Formula, Space group, Case, Method, Remark, Result
tetragonal InGa₂P₃, "I4̄m2, no. 119", -, GAM, -, V/N 23 A^3/atom
hexagonal LiBaBi, "P6̄m2, no. 187", -, rev-vdW-DF2, -, bulk modulus K 27 GPa
tetragonal BaAgO₂, "P4/mmm, no. 123", -, DFT-r2SCAN, -, formation enthalpy -1.6 eV/atom
trigonal Mg₂Al₂Te₄Se, "P3̄m1, no. 164", under uniaxial strain of -0.5% in the [11̄00] direction, HSE06+D3, -, V/N 28 A^3/atom
rhombohedral Lu₃Se₂SF₃, "R32, no. 155", -, DFT-r2SCAN, -, effective mass of electrons 0.32 m_0
tetragonal Ca₂SnGeP₄, "I4̄, no. 82", -, PET-MAD-S 1.6 (machine-learned potential), doubtful: the cell is unstable against strain in DFT, elastic tensor component C11 121.8 GPa; elastic tensor component C12 47.99 GPa; elastic tensor component C13 39.11 GPa; elastic tensor component C33 37.20 GPa; elastic tensor component C44 22.14 GPa
rhombohedral CaZnPH, "R3̄m, no. 166", -, PET-MAD-S 1.6 (machine-learned potential), -, bulk modulus K 60 GPa
orthorhombic TaAg₂, "Cmcm, no. 63", -, DFT-PBEsol, -, V/N 17 A^3/atom